Calculated properties

La2O5Si (I4_1/amd) by optB88-vdW → calculated band gap 2.39 eV; vs experimental value: La2O5Si (P21/c): optical gap = 4.94 eV (undoped, indirect Tauc plot, diffuse reflectance)